GaN, H in an interstitial position neighboring a N monovacancy (H_{i}–V_{N}), net spin 0 μB at charge +2 and 1 μB at charge +1 | HISS (remark: one charge is never the lowest (negative U); one vibration describes it poorly; such barriers missed their lab check, and real ones can be far lower) | ΔE_b for hole capture, q = +1 (classical, from potential energy curves along the configuration coordinate) 1.14 eV
beta-Si3N4, substitutional As impurity at the N site (AsN), on the N site with 3 Si neighbours at a mean 1.74 Å, net spin 0 μB at charge 0 and 1 μB at charge -1 | DD-r²SCAN (remark: one charge is never the lowest (negative U); from an extrapolated curve; such barriers missed their lab check, and real ones can be far lower) | height of the crossing point above the initial-state minimum in the configuration coordinate diagram, electron capture at q = 0 0.05 eV | Marcus barrier for electron capture in charge state 0 0.07 eV | Marcus barrier height for hole trapping at the defect with charge -1 2.00 eV